At the DFT-r2SCAN level, TlBO3 (space group R-3c) shows an electron band mass of 0.36 mₑ.

According to DFT-PBE, Bi2CdS4 (space group Fd-3m) has an electron band mass of 0.18 mₑ.

At the DFT-r2SCAN level, Li2CaO2 (space group P-3m1) shows an electron band mass of 0.87 mₑ.

At the DFT-r2SCAN level, thallium tellurite (space group P-3m1) shows an electron band mass of 1.62 mₑ.

At the r2SCAN+rVV10 level, Ca5Sb2O2 (space group P4/mmm) shows an electron band mass of 0.27 mₑ.

According to r2SCAN+rVV10, SnI2 (space group C2/m) has an electron band mass of 0.42 mₑ.

At the DFT-r2SCAN level, Ba2ThMn2As4 (space group C2/m) shows an electron band mass of 0.42 mₑ.

According to DFT-r2SCAN, BiIrTe (space group P213) has an electron band mass of 0.30 mₑ.

According to DFT-r2SCAN, Ba2HgWO6 (space group Fm-3m) has an electron band mass of 0.37 mₑ.

According to DFT-r2SCAN, Cd2ScAsO6 (space group R-3) has an electron band mass of 0.32 mₑ.

At the r2SCAN+rVV10 level, phosphonitrilic chloride (space group Cmc21) shows an electron band mass of 1.93 mₑ.

According to DFT-r2SCAN, LiGaO2 (space group I41/amd) has an electron band mass of 0.37 mₑ.

At the DFT-r2SCAN level, Na2Ge(BO3)2 (space group R-3m) shows an electron band mass of 0.47 mₑ.

At the r2SCAN+rVV10 level, AgGaTeSe (space group Cc) shows an electron band mass of 0.10 mₑ.

According to DFT-r2SCAN, silver molybdate (space group Fd-3m) has an electron band mass of 0.96 mₑ.

According to DFT-r2SCAN, mercury tungstate (space group I41/amd) has an electron band mass of 1.65 mₑ.